First-principles data

r2SCAN+rVV10 gives ZrS2Br2 (P-1) a theoretical VBM–CBM gap of 1.6 eV.
r2SCAN+rVV10 gives Au2NaRb3Sb2 (Pm) a cell volume per atom of 34 A^3/atom.